When Co diffusion along the Σ27 (115)[1-10] symmetric tilt grain boundary in fcc Cu is calculated with r2SCAN (remark: this method missed its lab check), the segregation energy from the energetically most favorable site in bulk copper (negative if exothermic) is -0.01 eV. We ran RPBE on P diffusion along the Cu(111)/Si-terminated 3C-SiC(111) coincidence interface (13:9 surface unit cells, twist angle 13.9°, in-plane strain in SiC of -1.4% and -1.4%) (remark: the same calculation in r2SCAN missed its lab check; an idealized interface) and found that its segregation energy from the energetically most favorable site in bulk copper (negative if exothermic) is -0.82 eV. We ran PBEsol on Ta diffusion along the coincidence interface of Cu(111) with β-Si3N4(0001) (matched at 9:1 surface cells, rotated by 0°, Si3N4 strained by -0.3% and -0.3%) (remark: the same calculation in r2SCAN missed its lab check; an idealized interface) and found that its segregation energy from the energetically most favorable site in bulk copper (negative if exothermic) is -0.56 eV. We ran RPBE+D4 on S diffusion along the coherent interface of Cu(111) with two sheets of h-BN (1:1 surface unit cells, twist angle 0°, in-plane strain in BN of 0.7% and 0.7%) (remark: the same calculation in r2SCAN missed its lab check; an idealized interface) and found that its segregation energy from the energetically most favorable site in bulk copper (negative if exothermic) is -1.48 eV. When C diffusion along the coincidence-site-lattice interface between Cu(111) and Ta-terminated WC-structured TaN(0001) (4:3 surface unit cells, twist angle 30°, in-plane strain in TaN of -0.6% and -0.6%) is calculated with PBEsol (remark: the same calculation in r2SCAN missed its lab check; an idealized interface; some host atoms leave their sites in the lowest form), the segregation energy from the energetically most favorable site in bulk copper (negative if exothermic) is -1.95 eV. We ran PBEsol on Mg interface diffusion at the Cu(111) ∥ Ru(0001) CSL interface (13:12 surface unit cells, twist angle 16.1°, in-plane strain in Ru of -2.7% and -2.7%) (remark: the same calculation in r2SCAN missed its lab check; an idealized interface) and found that its segregation energy from the energetically most favorable site in bulk copper (negative if exothermic) is -0.19 eV. When P diffusion along the coincidence interface of Cu(111) with bcc Ta(110) (14:10 surface unit cells, twist angle 10.2°, in-plane strain in Ta of 3.1% and -2.7%) is calculated with PBEsol (remark: the same calculation in r2SCAN missed its lab check; an idealized interface), the segregation energy from the energetically most favorable site in bulk copper (negative if exothermic) is -0.65 eV. When Sn diffusion along the coincidence interface of Cu(111) with Ta-terminated trigonal Ta2N(0001) (matched at 13:9 surface cells, rotated by 13.9°, Ta2N strained by -1.2% and -1.2%) is calculated with r2SCAN (remark: this method missed its lab check; an idealized interface), the segregation energy from the energetically most favorable site in bulk copper (negative if exothermic) is -0.29 eV.